Computed values

Formula, Symmetry, Functional, Result
Na4Mn3ZrSe8, R-3m, r2SCAN, magnetic moment per atom 0.81 μ_B/atom
Ca2Ni3Ir, "R-3m, #166", r2SCAN, formation enthalpy -0.28 eV per atom